First-principles data

DFT (LDA) run on tetragonal CaPd2As2 [I4/mmm], (001)-plane biaxial strain: +2% finished: density of states within about 0.2 eV of the Fermi level = 0.368 states/eV per atom